Calculated properties

gas-phase reaction PbMe → Pb + Me
functional: a collision-limit estimate on r2SCAN-D4//PBE0-D3(BJ)
remark: not checked against measurements; spin-orbit coupling is treated only roughly
maximum possible log10 k∞ at 200 °C, k∞ in s⁻¹: 0.8
maximum possible log10 k∞ at 300 °C, k∞ in s⁻¹: 3.3
maximum possible log10 k∞ at 400 °C, k∞ in s⁻¹: 5.0

gas-phase reaction CuCp(vtms) → CuCp + SiMe3(vinyl), vtms: vinyltrimethylsilane
functional: a collision-limit estimate on ωB97M-V//PBE0-D3(BJ)
remark: not checked against measurements; unsure, as CCSD(T) disagrees
maximum possible log10 k∞ at 200 °C, k∞ in s⁻¹: -0.3
maximum possible log10 k∞ at 300 °C, k∞ in s⁻¹: 3.1
maximum possible log10 k∞ at 400 °C, k∞ in s⁻¹: 5.4